DFT results

formula & space group & case & theory & result \\
\hline
Al$_{5}$As$_{4}$Sb & I-4, tetragonal & +0.75% uniaxial strain along [001] & HSE & computed E$_{g}$^dir 2.367 eV; direction-averaged hole mass m$_{h}$ (harmonic mean) 0.264 m_e; energy difference ΔE with respect to the unstrained lattice 0.316 meV per atom; stress along the uniaxial loading direction (positive for tension) 0.617 GPa \\
Cd$_{2}$ZnO$_{2}$Cl$_{2}$ & C2/m, monoclinic & - & HSE & computed E$_{g}$^dir 3.152 eV \\